Relaxed structures from a DFT study of Mg at the Σ7 (321)[-111] symmetric tilt grain boundary in fcc Rh

They can include metastable forms and reference structures, such as a clean host or a free molecule. Learned potentials proposed many of the starting structures, and made any amorphous part.

A slab (1 Mg and 143 Rh atoms, net moment 9.8 μB), relaxed in r2SCAN with the first 24 atoms held:
144
Lattice="8.7772 -4.1051 0 2.1943 8.2103 0 0 0 36.84" pbc="T T F"
Rh 3.808 -0.15 16.514
Rh 1.614 3.955 16.514
Rh 8.196 3.955 16.514
Rh 6.025 -1.67 17.04
Rh 3.83 2.435 17.04
Rh 10.413 2.435 17.04
Rh 8.342 -2.913 17.57
Rh 6.148 1.192 17.57
Rh 3.953 5.297 17.57
Rh 1.571 -0.426 17.893
Rh 8.153 -0.427 17.893
Rh 5.959 3.678 17.893
Rh 4.862 -0.426 18.942
Rh 2.667 3.678 18.942
Rh 9.25 3.678 18.942
Rh 2.856 1.192 19.265
Rh 9.439 1.192 19.265
Rh 7.245 5.297 19.265
Rh 9.316 -1.67 19.795
Rh 7.122 2.435 19.795
Rh 4.927 6.54 19.795
Rh 0.517 -0.15 20.321
Rh 7.099 -0.15 20.321
Rh 4.905 3.955 20.321
Rh 1.696 0.467 6.492
Rh 8.279 0.467 6.492
Rh 6.085 4.572 6.492
Rh 3.846 -1.025 6.951
Rh 1.652 3.08 6.951
Rh 8.235 3.08 6.951
Rh 6.037 -2.503 7.415
Rh 3.843 1.603 7.415
Rh 1.649 5.708 7.415
Rh 6.042 0.14 7.868
Rh 3.848 4.245 7.869
Rh 10.431 4.245 7.868
Rh 8.214 -1.349 8.345
Rh 6.019 2.757 8.345
Rh 3.825 6.862 8.345
Rh 1.635 1.313 8.911
Rh 8.218 1.313 8.911
Rh 6.024 5.418 8.911
Rh 3.849 -0.137 9.418
Rh 1.655 3.968 9.418
Rh 8.237 3.968 9.418
Rh 6.047 -1.598 9.922
Rh 3.853 2.508 9.922
Rh 10.436 2.508 9.922
Rh 8.237 -3.061 10.416
Rh 6.043 1.044 10.416
Rh 3.849 5.149 10.416
Rh 1.642 -0.428 10.938
Rh 8.225 -0.428 10.939
Rh 6.03 3.677 10.938
Rh 1.642 2.211 11.424
Rh 8.225 2.211 11.424
Rh 6.03 6.316 11.424
Rh 3.842 0.739 11.919
Rh 1.647 4.844 11.919
Rh 8.23 4.844 11.919
Rh 6.029 -0.746 12.453
Rh 3.834 3.359 12.453
Rh 10.417 3.359 12.454
Rh 8.234 -2.212 12.944
Rh 6.04 1.893 12.944
Rh 3.845 5.998 12.944
Rh 1.652 0.436 13.453
Rh 8.234 0.436 13.453
Rh 6.04 4.541 13.453
Rh 3.846 -1.023 13.973
Rh 1.652 3.083 13.972
Rh 8.235 3.082 13.973
Rh 6.037 -2.489 14.482
Rh 3.843 1.617 14.482
Rh 1.649 5.722 14.482
Rh 6.024 0.141 15.004
Rh 3.83 4.246 15.003
Rh 10.412 4.246 15.004
Rh 8.221 -1.332 15.466
Rh 6.027 2.773 15.466
Rh 3.832 6.878 15.466
Rh 1.653 1.333 15.987
Rh 8.236 1.332 15.987
Rh 6.041 5.438 15.987
Rh 7.139 -2.773 20.848
Rh 4.944 1.333 20.847
Rh 2.75 5.438 20.849
Rh 4.929 -1.332 21.369
Rh 2.736 2.774 21.369
Rh 9.318 2.773 21.368
Rh 2.732 0.141 21.833
Rh 9.316 0.139 21.831
Rh 7.12 4.246 21.831
Rh 7.134 1.618 22.35
Rh 0.552 1.616 22.354
Rh 4.942 5.723 22.357
Rh 7.139 -1.023 22.86
Rh 4.942 3.083 22.863
Rh 2.748 7.184 22.869
Rh 4.943 0.438 23.378
Rh 2.749 4.54 23.383
Rh 9.33 4.539 23.381
Rh 4.942 -2.213 23.89
Rh 2.749 1.896 23.889
Rh 9.327 1.892 23.887
Rh 2.741 -0.74 24.388
Rh 9.324 -0.742 24.385
Rh 7.124 3.359 24.382
Rh 0.549 0.74 24.916
Rh 7.131 0.742 24.908
Rh 4.939 4.846 24.919
Rh 7.129 -1.899 25.401
Rh 4.93 2.215 25.416
Rh 2.739 6.32 25.396
Rh 4.939 -0.426 25.893
Rh 2.742 3.684 25.907
Rh 9.323 3.671 25.899
Rh 2.75 1.03 26.411
Rh 9.338 1.045 26.425
Rh 7.142 5.148 26.418
Rh 9.345 -1.59 26.908
Rh 7.149 2.505 26.918
Rh 4.945 6.611 26.921
Rh 0.562 -0.142 27.415
Rh 7.115 -0.149 27.395
Rh 4.94 3.979 27.433
Rh 7.132 -2.793 27.915
Rh 4.922 1.313 27.923
Rh 2.733 5.419 27.958
Rh 4.93 -1.345 28.479
Rh 2.749 2.771 28.475
Rh 9.324 2.753 28.492
Rh 9.308 0.125 28.938
Rh 2.752 0.133 28.979
Rh 7.145 4.256 28.974
Rh 0.567 1.636 29.414
Rh 7.153 1.588 29.418
Rh 4.943 5.698 29.424
Rh 7.129 -1.031 29.881
Rh 5.002 3.06 29.86
Rh 2.761 7.248 29.875
Rh 4.991 0.463 30.336
Rh 9.385 4.583 30.336
Mg 2.732 4.503 30.518

A slab (1 Mg and 144 Rh atoms, net moment 10.8 μB), relaxed in r2SCAN with the first 24 atoms held:
145
Lattice="8.7772 -4.1051 0 2.1943 8.2103 0 0 0 36.84" pbc="T T F"
Rh 3.808 -0.15 16.514
Rh 1.614 3.955 16.514
Rh 8.196 3.955 16.514
Rh 6.025 -1.67 17.04
Rh 3.83 2.435 17.04
Rh 10.413 2.435 17.04
Rh 8.342 -2.913 17.57
Rh 6.148 1.192 17.57
Rh 3.953 5.297 17.57
Rh 1.571 -0.426 17.893
Rh 8.153 -0.427 17.893
Rh 5.959 3.678 17.893
Rh 4.862 -0.426 18.942
Rh 2.667 3.678 18.942
Rh 9.25 3.678 18.942
Rh 2.856 1.192 19.265
Rh 9.439 1.192 19.265
Rh 7.245 5.297 19.265
Rh 9.316 -1.67 19.795
Rh 7.122 2.435 19.795
Rh 4.927 6.54 19.795
Rh 0.517 -0.15 20.321
Rh 7.099 -0.15 20.321
Rh 4.905 3.955 20.321
Mg 3.833 5.966 5.823
Rh 1.684 0.479 6.475
Rh 8.272 0.463 6.493
Rh 6.104 4.553 6.489
Rh 3.857 -1.023 6.93
Rh 1.656 3.089 6.937
Rh 8.254 3.074 6.952
Rh 6.034 -2.494 7.409
Rh 3.836 1.59 7.409
Rh 1.637 5.712 7.384
Rh 6.049 0.146 7.87
Rh 3.853 4.229 7.87
Rh 10.432 4.253 7.861
Rh 8.22 -1.343 8.346
Rh 6.02 2.753 8.338
Rh 3.825 6.888 8.384
Rh 1.638 1.324 8.912
Rh 8.211 1.312 8.924
Rh 6.027 5.418 8.896
Rh 3.85 -0.132 9.418
Rh 1.659 3.975 9.41
Rh 8.239 3.968 9.414
Rh 6.048 -1.596 9.92
Rh 3.853 2.499 9.928
Rh 10.434 2.508 9.918
Rh 8.238 -3.063 10.406
Rh 6.04 1.041 10.423
Rh 3.849 5.147 10.415
Rh 1.642 -0.425 10.948
Rh 8.224 -0.429 10.94
Rh 6.028 3.677 10.933
Rh 1.641 2.211 11.428
Rh 8.223 2.214 11.425
Rh 6.029 6.314 11.414
Rh 3.845 0.736 11.927
Rh 1.649 4.846 11.913
Rh 8.23 4.844 11.917
Rh 6.029 -0.748 12.455
Rh 3.836 3.361 12.455
Rh 10.417 3.363 12.457
Rh 8.233 -2.212 12.944
Rh 6.04 1.894 12.947
Rh 3.847 6 12.947
Rh 1.651 0.438 13.456
Rh 8.235 0.437 13.451
Rh 6.041 4.541 13.451
Rh 3.847 -1.024 13.971
Rh 1.652 3.082 13.967
Rh 8.235 3.083 13.973
Rh 6.037 -2.489 14.481
Rh 3.843 1.615 14.481
Rh 1.648 5.72 14.48
Rh 6.024 0.14 15.004
Rh 3.829 4.246 15.002
Rh 10.412 4.245 15.002
Rh 8.222 -1.331 15.467
Rh 6.026 2.773 15.467
Rh 3.832 6.878 15.466
Rh 1.653 1.333 15.987
Rh 8.236 1.333 15.986
Rh 6.041 5.438 15.986
Rh 7.139 -2.773 20.848
Rh 4.944 1.333 20.848
Rh 2.75 5.437 20.848
Rh 4.93 -1.332 21.369
Rh 2.735 2.772 21.369
Rh 9.318 2.773 21.369
Rh 2.733 0.14 21.831
Rh 9.315 0.14 21.831
Rh 7.121 4.246 21.831
Rh 0.552 1.616 22.353
Rh 7.135 1.617 22.353
Rh 4.94 5.722 22.353
Rh 7.138 -1.023 22.863
Rh 4.944 3.082 22.863
Rh 2.749 7.187 22.863
Rh 4.943 0.436 23.382
Rh 2.749 4.541 23.382
Rh 9.332 4.541 23.382
Rh 4.943 -2.212 23.891
Rh 2.749 1.893 23.891
Rh 9.332 1.893 23.891
Rh 2.737 -0.746 24.381
Rh 9.32 -0.746 24.381
Rh 7.126 3.359 24.381
Rh 0.551 0.739 24.916
Rh 7.134 0.738 24.916
Rh 4.939 4.844 24.916
Rh 7.128 -1.894 25.411
Rh 4.934 2.211 25.411
Rh 2.739 6.316 25.411
Rh 4.934 -0.428 25.896
Rh 2.739 3.677 25.896
Rh 9.322 3.677 25.896
Rh 2.752 1.044 26.419
Rh 9.335 1.044 26.419
Rh 7.141 5.149 26.419
Rh 9.339 -1.598 26.913
Rh 7.145 2.507 26.913
Rh 4.95 6.612 26.913
Rh 0.558 -0.137 27.417
Rh 7.141 -0.137 27.417
Rh 4.947 3.968 27.417
Rh 7.122 -2.792 27.924
Rh 4.927 1.313 27.924
Rh 2.733 5.418 27.924
Rh 4.923 -1.349 28.49
Rh 2.728 2.756 28.49
Rh 9.311 2.757 28.49
Rh 2.751 0.14 28.966
Rh 9.334 0.14 28.966
Rh 7.14 4.245 28.966
Rh 0.552 1.603 29.42
Rh 7.135 1.603 29.42
Rh 4.94 5.708 29.42
Rh 7.138 -1.025 29.884
Rh 4.944 3.08 29.884
Rh 2.749 7.185 29.884
Rh 4.988 0.467 30.343
Rh 2.794 4.572 30.343
Rh 9.377 4.572 30.343

A slab (1 Mg and 143 Rh atoms, net moment 12.2 μB), relaxed in r2SCAN with the first 24 atoms held:
144
Lattice="8.7772 -4.1051 0 2.1943 8.2103 0 0 0 36.84" pbc="T T F"
Rh 3.808 -0.15 16.514
Rh 1.614 3.955 16.514
Rh 8.196 3.955 16.514
Rh 6.025 -1.67 17.04
Rh 3.83 2.435 17.04
Rh 10.413 2.435 17.04
Rh 8.342 -2.913 17.57
Rh 6.148 1.192 17.57
Rh 3.953 5.297 17.57
Rh 1.571 -0.426 17.893
Rh 8.153 -0.427 17.893
Rh 5.959 3.678 17.893
Rh 4.862 -0.426 18.942
Rh 2.667 3.678 18.942
Rh 9.25 3.678 18.942
Rh 2.856 1.192 19.265
Rh 9.439 1.192 19.265
Rh 7.245 5.297 19.265
Rh 9.316 -1.67 19.795
Rh 7.122 2.435 19.795
Rh 4.927 6.54 19.795
Rh 0.517 -0.15 20.321
Rh 7.099 -0.15 20.321
Rh 4.905 3.955 20.321
Rh 1.697 0.467 6.493
Rh 8.28 0.467 6.493
Rh 6.085 4.572 6.493
Rh 3.847 -1.026 6.952
Rh 1.652 3.08 6.952
Rh 8.235 3.08 6.952
Rh 6.038 -2.503 7.416
Rh 3.843 1.602 7.416
Rh 1.649 5.707 7.416
Rh 6.043 0.14 7.869
Rh 3.848 4.245 7.869
Rh 10.431 4.245 7.869
Rh 8.214 -1.349 8.346
Rh 6.02 2.756 8.346
Rh 3.826 6.862 8.346
Rh 1.636 1.313 8.912
Rh 8.219 1.313 8.912
Rh 6.024 5.418 8.912
Rh 3.849 -0.137 9.419
Rh 1.655 3.968 9.419
Rh 8.238 3.968 9.419
Rh 6.048 -1.598 9.922
Rh 3.853 2.507 9.922
Rh 10.436 2.507 9.922
Rh 8.238 -3.061 10.417
Rh 6.043 1.044 10.417
Rh 3.849 5.149 10.417
Rh 1.642 -0.428 10.939
Rh 8.225 -0.428 10.939
Rh 6.031 3.677 10.939
Rh 1.642 2.211 11.425
Rh 8.225 2.211 11.425
Rh 6.031 6.316 11.425
Rh 3.842 0.738 11.92
Rh 1.648 4.844 11.92
Rh 8.231 4.843 11.92
Rh 6.029 -0.746 12.454
Rh 3.835 3.359 12.454
Rh 10.417 3.359 12.454
Rh 8.234 -2.213 12.945
Rh 6.04 1.893 12.945
Rh 3.846 5.998 12.945
Rh 1.652 0.436 13.454
Rh 8.235 0.436 13.453
Rh 6.04 4.541 13.454
Rh 3.846 -1.023 13.973
Rh 1.652 3.082 13.973
Rh 8.235 3.082 13.973
Rh 6.038 -2.489 14.483
Rh 3.843 1.617 14.482
Rh 1.649 5.721 14.482
Rh 6.024 0.141 15.004
Rh 3.83 4.246 15.004
Rh 10.412 4.245 15.004
Rh 8.221 -1.332 15.466
Rh 6.027 2.773 15.466
Rh 3.833 6.878 15.466
Rh 1.653 1.333 15.987
Rh 8.236 1.333 15.988
Rh 6.041 5.438 15.988
Rh 7.139 -2.772 20.848
Rh 4.943 1.335 20.848
Rh 2.75 5.439 20.849
Rh 4.928 -1.33 21.367
Rh 2.736 2.777 21.372
Rh 9.318 2.774 21.369
Rh 2.731 0.143 21.831
Rh 9.316 0.139 21.838
Rh 7.121 4.246 21.83
Rh 0.551 1.617 22.354
Rh 7.132 1.616 22.352
Rh 4.941 5.723 22.351
Rh 7.133 -1.024 22.86
Rh 4.943 3.083 22.863
Rh 2.749 7.191 22.861
Rh 4.94 0.436 23.381
Rh 9.334 4.544 23.386
Rh 2.752 4.551 23.388
Rh 4.944 -2.212 23.889
Rh 2.746 1.896 23.892
Rh 9.33 1.897 23.888
Rh 2.734 -0.744 24.379
Rh 9.32 -0.739 24.373
Rh 7.128 3.356 24.377
Rh 0.551 0.742 24.926
Rh 7.133 0.734 24.914
Rh 4.948 4.843 24.913
Rh 7.13 -1.894 25.413
Rh 4.934 2.208 25.409
Rh 2.739 6.308 25.407
Rh 4.933 -0.434 25.895
Rh 2.736 3.675 25.896
Rh 9.327 3.683 25.896
Rh 2.743 1.045 26.422
Rh 9.336 1.039 26.412
Rh 7.132 5.139 26.416
Rh 9.334 -1.617 26.948
Rh 7.147 2.504 26.912
Rh 4.942 6.612 26.907
Rh 0.557 -0.113 27.446
Rh 7.15 -0.145 27.42
Rh 4.951 3.976 27.416
Rh 7.136 -2.793 27.934
Rh 4.933 1.305 27.92
Rh 2.726 5.424 27.917
Rh 4.92 -1.363 28.486
Rh 2.752 2.756 28.455
Rh 9.31 2.782 28.477
Rh 2.766 0.129 28.933
Rh 9.316 0.151 28.957
Rh 7.128 4.241 28.968
Rh 7.139 1.597 29.419
Rh 4.924 5.725 29.415
Rh 7.112 -1.035 29.898
Mg 0.761 1.714 29.865
Rh 4.937 3.07 29.89
Rh 2.698 7.176 29.897
Rh 4.981 0.478 30.347
Rh 2.8 4.552 30.322
Rh 9.41 4.614 30.332

A slab (1 Mg and 143 Rh atoms, net moment 10.5 μB), relaxed in r2SCAN with the first 24 atoms held:
144
Lattice="8.7772 -4.1051 0 2.1943 8.2103 0 0 0 36.84" pbc="T T F"
Rh 3.808 -0.15 16.514
Rh 1.614 3.955 16.514
Rh 8.196 3.955 16.514
Rh 6.025 -1.67 17.04
Rh 3.83 2.435 17.04
Rh 10.413 2.435 17.04
Rh 8.342 -2.913 17.57
Rh 6.148 1.192 17.57
Rh 3.953 5.297 17.57
Rh 1.571 -0.426 17.893
Rh 8.153 -0.427 17.893
Rh 5.959 3.678 17.893
Rh 4.862 -0.426 18.942
Rh 2.667 3.678 18.942
Rh 9.25 3.678 18.942
Rh 2.856 1.192 19.265
Rh 9.439 1.192 19.265
Rh 7.245 5.297 19.265
Rh 9.316 -1.67 19.795
Rh 7.122 2.435 19.795
Rh 4.927 6.54 19.795
Rh 0.517 -0.15 20.321
Rh 7.099 -0.15 20.321
Rh 4.905 3.955 20.321
Rh 1.697 0.467 6.493
Rh 8.279 0.467 6.493
Rh 6.085 4.572 6.493
Rh 3.846 -1.025 6.952
Rh 1.652 3.08 6.952
Rh 8.235 3.08 6.952
Rh 6.037 -2.503 7.415
Rh 3.843 1.603 7.415
Rh 1.649 5.708 7.415
Rh 6.042 0.14 7.869
Rh 3.848 4.245 7.869
Rh 10.431 4.245 7.869
Rh 8.214 -1.349 8.345
Rh 6.019 2.757 8.345
Rh 3.825 6.862 8.345
Rh 1.636 1.313 8.911
Rh 8.218 1.313 8.911
Rh 6.024 5.418 8.911
Rh 3.849 -0.137 9.418
Rh 1.655 3.968 9.418
Rh 8.238 3.968 9.418
Rh 6.047 -1.598 9.922
Rh 3.853 2.508 9.922
Rh 10.436 2.508 9.922
Rh 8.237 -3.061 10.416
Rh 6.043 1.044 10.416
Rh 3.849 5.149 10.416
Rh 1.642 -0.428 10.939
Rh 8.225 -0.428 10.939
Rh 6.03 3.677 10.939
Rh 1.642 2.211 11.424
Rh 8.225 2.211 11.424
Rh 6.03 6.316 11.424
Rh 3.842 0.739 11.919
Rh 1.648 4.844 11.919
Rh 8.23 4.844 11.919
Rh 6.029 -0.746 12.454
Rh 3.834 3.359 12.454
Rh 10.417 3.359 12.454
Rh 8.234 -2.212 12.944
Rh 6.04 1.893 12.944
Rh 3.846 5.998 12.944
Rh 1.652 0.436 13.453
Rh 8.235 0.436 13.453
Rh 6.04 4.541 13.453
Rh 3.846 -1.023 13.973
Rh 1.652 3.082 13.972
Rh 8.235 3.082 13.973
Rh 6.037 -2.489 14.483
Rh 3.843 1.616 14.482
Rh 1.649 5.722 14.482
Rh 6.024 0.14 15.004
Rh 3.83 4.246 15.004
Rh 10.412 4.246 15.004
Rh 8.221 -1.333 15.466
Rh 6.026 2.772 15.466
Rh 3.832 6.878 15.466
Rh 1.653 1.333 15.987
Rh 8.236 1.332 15.987
Rh 6.041 5.438 15.988
Rh 7.139 -2.772 20.847
Rh 4.944 1.334 20.846
Rh 2.751 5.439 20.853
Rh 4.93 -1.332 21.368
Rh 2.735 2.775 21.37
Rh 9.318 2.771 21.371
Rh 2.733 0.142 21.829
Rh 9.315 0.139 21.833
Rh 7.12 4.245 21.828
Rh 0.551 1.618 22.353
Rh 7.132 1.613 22.352
Rh 4.939 5.721 22.353
Rh 7.14 -1.021 22.867
Rh 4.942 3.082 22.861
Rh 2.749 7.192 22.869
Rh 4.942 0.435 23.379
Rh 2.748 4.54 23.389
Rh 9.329 4.543 23.378
Rh 4.944 -2.216 23.884
Rh 2.744 1.894 23.891
Rh 9.331 1.895 23.881
Rh 2.742 -0.746 24.381
Rh 9.323 -0.745 24.391
Rh 7.126 3.355 24.378
Rh 0.55 0.725 24.908
Rh 7.137 0.737 24.922
Rh 4.937 4.84 24.916
Rh 7.135 -1.891 25.411
Rh 4.933 2.209 25.408
Rh 2.734 6.307 25.419
Rh 4.925 -0.432 25.887
Rh 2.733 3.679 25.916
Rh 9.326 3.673 25.89
Rh 9.341 1.029 26.45
Rh 2.748 1.054 26.418
Rh 7.147 5.148 26.407
Rh 9.341 -1.585 26.935
Rh 7.154 2.494 26.913
Rh 4.951 6.621 26.905
Rh 0.555 -0.143 27.402
Rh 7.142 -0.14 27.432
Rh 4.955 3.964 27.414
Rh 7.134 -2.763 27.921
Rh 4.922 1.302 27.916
Rh 2.742 5.404 27.942
Rh 4.91 -1.349 28.462
Rh 2.731 2.757 28.497
Rh 9.3 2.773 28.464
Rh 7.156 4.25 28.949
Rh 2.738 0.154 28.953
Mg 9.325 0.173 29.227
Rh 0.534 1.551 29.416
Rh 7.086 1.656 29.415
Rh 4.969 5.733 29.399
Rh 7.042 -1.073 29.921
Rh 4.95 3.085 29.88
Rh 2.752 7.154 29.879
Rh 4.986 0.465 30.329
Rh 9.374 4.558 30.348
Rh 2.94 4.579 30.403

A slab (1 Mg and 143 Rh atoms, net moment 2.8 μB), relaxed in r2SCAN with the first 24 atoms held:
144
Lattice="8.7772 -4.1051 0 2.1943 8.2103 0 0 0 36.84" pbc="T T F"
Rh 3.808 -0.15 16.514
Rh 1.614 3.955 16.514
Rh 8.196 3.955 16.514
Rh 6.025 -1.67 17.04
Rh 3.83 2.435 17.04
Rh 10.413 2.435 17.04
Rh 8.342 -2.913 17.57
Rh 6.148 1.192 17.57
Rh 3.953 5.297 17.57
Rh 1.571 -0.426 17.893
Rh 8.153 -0.427 17.893
Rh 5.959 3.678 17.893
Rh 4.862 -0.426 18.942
Rh 2.667 3.678 18.942
Rh 9.25 3.678 18.942
Rh 2.856 1.192 19.265
Rh 9.439 1.192 19.265
Rh 7.245 5.297 19.265
Rh 9.316 -1.67 19.795
Rh 7.122 2.435 19.795
Rh 4.927 6.54 19.795
Rh 0.517 -0.15 20.321
Rh 7.099 -0.15 20.321
Rh 4.905 3.955 20.321
Rh 1.696 0.467 6.492
Rh 8.279 0.467 6.492
Rh 6.085 4.572 6.492
Rh 3.846 -1.025 6.951
Rh 1.652 3.08 6.951
Rh 8.235 3.08 6.951
Rh 6.037 -2.503 7.415
Rh 3.843 1.603 7.415
Rh 1.649 5.708 7.415
Rh 6.042 0.14 7.868
Rh 3.848 4.245 7.869
Rh 10.431 4.245 7.868
Rh 8.214 -1.349 8.345
Rh 6.019 2.757 8.345
Rh 3.825 6.862 8.345
Rh 1.635 1.313 8.911
Rh 8.218 1.313 8.911
Rh 6.024 5.418 8.911
Rh 3.849 -0.137 9.418
Rh 1.655 3.968 9.418
Rh 8.237 3.968 9.418
Rh 6.047 -1.598 9.922
Rh 3.853 2.508 9.922
Rh 10.436 2.508 9.922
Rh 8.237 -3.061 10.416
Rh 6.043 1.044 10.416
Rh 3.849 5.149 10.416
Rh 1.642 -0.428 10.938
Rh 8.225 -0.428 10.939
Rh 6.03 3.677 10.938
Rh 1.642 2.211 11.424
Rh 8.225 2.211 11.424
Rh 6.03 6.316 11.424
Rh 3.842 0.739 11.919
Rh 1.647 4.844 11.919
Rh 8.23 4.844 11.919
Rh 6.029 -0.746 12.453
Rh 3.834 3.359 12.453
Rh 10.417 3.359 12.454
Rh 8.234 -2.212 12.944
Rh 6.04 1.893 12.944
Rh 3.845 5.998 12.944
Rh 1.652 0.436 13.453
Rh 8.234 0.436 13.453
Rh 6.04 4.541 13.453
Rh 3.846 -1.023 13.973
Rh 1.652 3.083 13.972
Rh 8.235 3.082 13.973
Rh 6.037 -2.489 14.482
Rh 3.843 1.617 14.482
Rh 1.649 5.722 14.482
Rh 6.024 0.141 15.004
Rh 3.83 4.246 15.003
Rh 10.412 4.246 15.004
Rh 8.221 -1.332 15.466
Rh 6.027 2.773 15.466
Rh 3.832 6.878 15.466
Rh 1.653 1.333 15.987
Rh 8.236 1.332 15.987
Rh 6.041 5.438 15.987
Rh 7.139 -2.773 20.848
Rh 4.944 1.333 20.847
Rh 2.75 5.438 20.849
Rh 4.929 -1.332 21.369
Rh 2.736 2.774 21.369
Rh 9.318 2.773 21.368
Rh 2.732 0.141 21.833
Rh 9.316 0.139 21.831
Rh 7.12 4.246 21.831
Rh 7.134 1.618 22.35
Rh 0.552 1.616 22.354
Rh 4.942 5.723 22.357
Rh 7.139 -1.023 22.86
Rh 4.942 3.083 22.863
Rh 2.748 7.184 22.869
Rh 4.943 0.438 23.378
Rh 2.749 4.54 23.383
Rh 9.33 4.539 23.381
Rh 4.942 -2.213 23.89
Rh 2.749 1.896 23.889
Rh 9.327 1.892 23.887
Rh 2.741 -0.74 24.388
Rh 9.324 -0.742 24.385
Rh 7.124 3.359 24.382
Rh 0.549 0.74 24.916
Rh 7.131 0.742 24.908
Rh 4.939 4.846 24.919
Rh 7.129 -1.899 25.401
Rh 4.93 2.215 25.416
Rh 2.739 6.32 25.396
Rh 4.939 -0.426 25.893
Rh 2.742 3.684 25.907
Rh 9.323 3.671 25.899
Rh 2.75 1.03 26.411
Rh 9.338 1.045 26.425
Rh 7.142 5.148 26.418
Rh 9.345 -1.59 26.908
Rh 7.149 2.505 26.918
Rh 4.945 6.611 26.921
Rh 0.562 -0.142 27.415
Rh 7.115 -0.149 27.395
Rh 4.94 3.979 27.433
Rh 7.132 -2.793 27.915
Rh 4.922 1.313 27.923
Rh 2.733 5.419 27.958
Rh 4.93 -1.345 28.479
Rh 2.749 2.771 28.475
Rh 9.324 2.753 28.492
Rh 9.308 0.125 28.938
Rh 2.752 0.133 28.979
Rh 7.145 4.256 28.974
Rh 0.567 1.636 29.414
Rh 7.153 1.588 29.418
Rh 4.943 5.698 29.424
Rh 7.129 -1.031 29.881
Rh 5.002 3.06 29.86
Rh 2.761 7.248 29.875
Rh 4.991 0.463 30.336
Rh 9.385 4.583 30.336
Mg 2.732 4.503 30.518

A slab (1 Mg and 144 Rh atoms, net moment 1.9 μB), relaxed in r2SCAN with the first 24 atoms held:
145
Lattice="8.7772 -4.1051 0 2.1943 8.2103 0 0 0 36.84" pbc="T T F"
Rh 3.808 -0.15 16.514
Rh 1.614 3.955 16.514
Rh 8.196 3.955 16.514
Rh 6.025 -1.67 17.04
Rh 3.83 2.435 17.04
Rh 10.413 2.435 17.04
Rh 8.342 -2.913 17.57
Rh 6.148 1.192 17.57
Rh 3.953 5.297 17.57
Rh 1.571 -0.426 17.893
Rh 8.153 -0.427 17.893
Rh 5.959 3.678 17.893
Rh 4.862 -0.426 18.942
Rh 2.667 3.678 18.942
Rh 9.25 3.678 18.942
Rh 2.856 1.192 19.265
Rh 9.439 1.192 19.265
Rh 7.245 5.297 19.265
Rh 9.316 -1.67 19.795
Rh 7.122 2.435 19.795
Rh 4.927 6.54 19.795
Rh 0.517 -0.15 20.321
Rh 7.099 -0.15 20.321
Rh 4.905 3.955 20.321
Mg 3.833 5.966 5.823
Rh 1.684 0.479 6.475
Rh 8.272 0.463 6.493
Rh 6.104 4.553 6.489
Rh 3.857 -1.023 6.93
Rh 1.656 3.089 6.937
Rh 8.254 3.074 6.952
Rh 6.034 -2.494 7.409
Rh 3.836 1.59 7.409
Rh 1.637 5.712 7.384
Rh 6.049 0.146 7.87
Rh 3.853 4.229 7.87
Rh 10.432 4.253 7.861
Rh 8.22 -1.343 8.346
Rh 6.02 2.753 8.338
Rh 3.825 6.888 8.384
Rh 1.638 1.324 8.912
Rh 8.211 1.312 8.924
Rh 6.027 5.418 8.896
Rh 3.85 -0.132 9.418
Rh 1.659 3.975 9.41
Rh 8.239 3.968 9.414
Rh 6.048 -1.596 9.92
Rh 3.853 2.499 9.928
Rh 10.434 2.508 9.918
Rh 8.238 -3.063 10.406
Rh 6.04 1.041 10.423
Rh 3.849 5.147 10.415
Rh 1.642 -0.425 10.948
Rh 8.224 -0.429 10.94
Rh 6.028 3.677 10.933
Rh 1.641 2.211 11.428
Rh 8.223 2.214 11.425
Rh 6.029 6.314 11.414
Rh 3.845 0.736 11.927
Rh 1.649 4.846 11.913
Rh 8.23 4.844 11.917
Rh 6.029 -0.748 12.455
Rh 3.836 3.361 12.455
Rh 10.417 3.363 12.457
Rh 8.233 -2.212 12.944
Rh 6.04 1.894 12.947
Rh 3.847 6 12.947
Rh 1.651 0.438 13.456
Rh 8.235 0.437 13.451
Rh 6.041 4.541 13.451
Rh 3.847 -1.024 13.971
Rh 1.652 3.082 13.967
Rh 8.235 3.083 13.973
Rh 6.037 -2.489 14.481
Rh 3.843 1.615 14.481
Rh 1.648 5.72 14.48
Rh 6.024 0.14 15.004
Rh 3.829 4.246 15.002
Rh 10.412 4.245 15.002
Rh 8.222 -1.331 15.467
Rh 6.026 2.773 15.467
Rh 3.832 6.878 15.466
Rh 1.653 1.333 15.987
Rh 8.236 1.333 15.986
Rh 6.041 5.438 15.986
Rh 7.139 -2.773 20.848
Rh 4.944 1.333 20.848
Rh 2.75 5.437 20.848
Rh 4.93 -1.332 21.369
Rh 2.735 2.772 21.369
Rh 9.318 2.773 21.369
Rh 2.733 0.14 21.831
Rh 9.315 0.14 21.831
Rh 7.121 4.246 21.831
Rh 0.552 1.616 22.353
Rh 7.135 1.617 22.353
Rh 4.94 5.722 22.353
Rh 7.138 -1.023 22.863
Rh 4.944 3.082 22.863
Rh 2.749 7.187 22.863
Rh 4.943 0.436 23.382
Rh 2.749 4.541 23.382
Rh 9.332 4.541 23.382
Rh 4.943 -2.212 23.891
Rh 2.749 1.893 23.891
Rh 9.332 1.893 23.891
Rh 2.737 -0.746 24.381
Rh 9.32 -0.746 24.381
Rh 7.126 3.359 24.381
Rh 0.551 0.739 24.916
Rh 7.134 0.738 24.916
Rh 4.939 4.844 24.916
Rh 7.128 -1.894 25.411
Rh 4.934 2.211 25.411
Rh 2.739 6.316 25.411
Rh 4.934 -0.428 25.896
Rh 2.739 3.677 25.896
Rh 9.322 3.677 25.896
Rh 2.752 1.044 26.419
Rh 9.335 1.044 26.419
Rh 7.141 5.149 26.419
Rh 9.339 -1.598 26.913
Rh 7.145 2.507 26.913
Rh 4.95 6.612 26.913
Rh 0.558 -0.137 27.417
Rh 7.141 -0.137 27.417
Rh 4.947 3.968 27.417
Rh 7.122 -2.792 27.924
Rh 4.927 1.313 27.924
Rh 2.733 5.418 27.924
Rh 4.923 -1.349 28.49
Rh 2.728 2.756 28.49
Rh 9.311 2.757 28.49
Rh 2.751 0.14 28.966
Rh 9.334 0.14 28.966
Rh 7.14 4.245 28.966
Rh 0.552 1.603 29.42
Rh 7.135 1.603 29.42
Rh 4.94 5.708 29.42
Rh 7.138 -1.025 29.884
Rh 4.944 3.08 29.884
Rh 2.749 7.185 29.884
Rh 4.988 0.467 30.343
Rh 2.794 4.572 30.343
Rh 9.377 4.572 30.343
